| formula | space group | theory | remark | result | measured |
|---|---|---|---|---|---|
| Y2Mn2O7 | Fd-3m | r2SCAN | - | shear modulus 121 GPa; Young's modulus 306 GPa | - |
| Cr3C2 | Cmcm | r2SCAN | - | formation energy 0.02 eV/atom | Cr3C2 (orthorhombic, Pnma): formation enthalpy -87.8 kJ/mol (298 K) |
| YGeF7 | Pmmn | r2SCAN+rVV10 | - | shear modulus 32.9 GPa; Young's modulus 82.5 GPa | - |
| CsK2LiGe2Si2(011) slab | Pnma | r2SCAN | perhaps lowered by a distortion | surface energy 0.33 J/m2 | - |
| Sc2MoN4 | P4/nmm | r2SCAN | - | calculated band gap 0.00 eV | - |
| α-Bi2Te3 | - | optB86b-vdW | - | formation energy -0.22 eV/atom | formation enthalpy -78.7 kJ/mol (hexagonal, 298 K) |
| GaSnTaO6 | Pna2_1 | r2SCAN+rVV10 | - | calculated least direct gap 3.87 eV | - |
| Cr3BS6 | Pnma | r2SCAN+rVV10 | - | volume 16.2 Å³/atom | - |